Computed values

When an O atom (bonded to 1 In and 2 Ga; to 2 In and 2 Ga without the defect; 3.68 Å from the defect) at an O vacancy holding two H (charge +2; as one H on metal and a hydroxyl; the missing O was bonded to 1 In and 2 Ga; nearest metals Ga at 1.8 Å, Ga at 2.0 Å, In at 2.6 Å, In at 3.3 Å and In at 3.3 Å) in amorphous In-Ga-O with In:Ga = 2:1 is calculated with HSE06 on r2SCAN geometries (remark: such values missed their lab check; a learned potential made the glass; includes a lasting rearrangement of the glass), the quadrupole coupling C_Q of ¹⁷O is -3.44 MHz. We ran HSE06 on r2SCAN geometries on an O atom (bonded to 3 Ga; 2.48 Å from the defect) at an O vacancy holding one H (charge -1; as H on metal; the missing O was bonded to 2 In and 2 Ga; nearest metals In at 1.6 Å, In at 2.1 Å, Ga at 2.2 Å, Ga at 2.3 Å and Zn at 3.4 Å) in amorphous In-Ga-Zn oxide (In:Ga:Zn = 2:3:1) (remark: such values missed their lab check; a learned potential made the glass; metals trap two of the electrons, and in HSE06 such forms are almost never as stable as charge +1) and found that its quadrupole coupling C_Q of ¹⁷O is 4.76 MHz.